First-principles data

AgCd<sub>2</sub>InS<sub>4</sub> (space group Pmn2<sub>1</sub>) was studied in r2SCAN+rVV10, where its magnetization M equals 0.00 μ_B/atom.

Within r2SCAN+rVV10, MnPo<sub>2</sub> (space group R-3m) is found to have a magnetization M of 1.08 μ_B/atom.

Within DFT (r2SCAN), Sr<sub>3</sub>MgTcO<sub>6</sub> (space group R-3c) is found to have a magnetization M of 0.00 μ_B/atom.

CaTaWC (space group Cmcm) was studied in DFT (r2SCAN), where its magnetization M equals 0.00 μ_B/atom.

Within r2SCAN+rVV10, Ti<sub>2</sub>SiO<sub>6</sub> (space group Pnma) is found to have a magnetization M of 0.00 μ_B/atom.

Sc<sub>2</sub>SiTe<sub>5</sub> (space group P-1) was studied in r2SCAN+rVV10, where its magnetization M equals 0.00 μ_B/atom.

CoNi4GeTe2 (space group R-3m) was studied in DFT (r2SCAN), where its magnetization M equals 0.00 μ_B/atom.

Ca<sub>6</sub>ZrSi<sub>4</sub> (space group P-43m) was studied in DFT (r2SCAN), where its magnetization M equals 0.00 μ_B/atom.

Within DFT (r2SCAN), Ca<sub>3</sub>Sb (space group Cmcm) is found to have a magnetization M of 0.00 μ_B/atom.

Within r2SCAN+rVV10, LaZnSiSb (space group Cmcm) is found to have a magnetization M of 0.00 μ_B/atom.

Within DFT (r2SCAN), Ca<sub>2</sub>La<sub>3</sub>Ge<sub>5</sub> (space group Pnma) (remark: the magnetic order is undecided) is found to have a magnetization M of 0.12 μ_B/atom.

Within DFT (r2SCAN), Sc<sub>2</sub>Be<sub>6</sub>C<sub>4</sub>O (space group R-3m) is found to have a magnetization M of 0.00 μ_B/atom.

CaZnUO5 (space group P-1) was studied in r2SCAN+rVV10, where its magnetization M equals 0.00 μ_B/atom.

Zr<sub>3</sub>Mo<sub>3</sub>B<sub>2</sub>CN<sub>3</sub> (space group Amm2) was studied in DFT (r2SCAN), where its magnetization M equals 0.00 μ_B/atom.

CaNiAu5As3 (space group Pmn21) was studied in DFT (r2SCAN), where its magnetization M equals 0.00 μ_B/atom.

Within DFT (r2SCAN), Mn<sub>3</sub>NiH (space group P-4m2) is found to have a magnetization M of 0.00 μ_B/atom.

Within DFT (r2SCAN), Ca<sub>2</sub>(C<sub>2</sub>O<sub>4</sub>)(O<sub>2</sub>) (space group C2/m) is found to have a magnetization M of 0.00 μ_B/atom.

Ba<sub>3</sub>Ni<sub>3</sub>As<sub>4</sub> (space group P-62m) was studied in DFT (r2SCAN), where its magnetization M equals 0.00 μ_B/atom.

Co<sub>4</sub>Pd<sub>6</sub>Pt<sub>4</sub>Zn (space group I4/mmm) was studied in DFT (PBEsol) (remark: the magnetic order is undecided), where its magnetization M equals 0.62 μ_B/atom.

Within r2SCAN+U+rVV10, Rb<sub>7</sub>Mn<sub>2</sub>I<sub>11</sub> (space group P1) (remark: the magnetic order is undecided) is found to have a magnetization M of 0.00 μ_B/atom.

Within DFT (r2SCAN), NaMnC (space group P4/nmm) is found to have a magnetization M of 0.00 μ_B/atom.

Within r2SCAN+U, Ga3VO6 (space group C2/c) is found to have a magnetization M of 0.00 μ_B/atom.

SrMn<sub>2</sub>PtTe<sub>6</sub> (space group P1) was studied in DFT (r2SCAN), where its magnetization M equals 0.00 μ_B/atom.

Within r2SCAN+rVV10, HgSnAs<sub>2</sub> (space group R-3m) is found to have a magnetization M of 0.00 μ_B/atom.